Calculated properties

1. trigonal SrSc$_2$HfO$_6$ [P-3m1]: PET-OMAD-S (machine-learned potential) elastic modulus C$_{44}$ 50.14 GPa, Poisson's ratio from the Hill-averaged bulk and shear moduli 0.340, v$_L$ (polycrystal) 6.227 km/s, polycrystalline shear wave velocity 3.063 km/s, elastic Debye temperature θ$_D$ 431.9 K
2. tetragonal ordered Cd$_{0.25}$Hg$_{0.25}$Zn$_{0.5}$Te [I-4]: Stillinger-Weber (force field) elastic modulus C$_{44}$ 23.09 GPa, Poisson's ratio from the Hill-averaged bulk and shear moduli 0.327, v$_L$ (polycrystal) 3.365 km/s, polycrystalline shear wave velocity 1.706 km/s, elastic Debye temperature θ$_D$ 181.2 K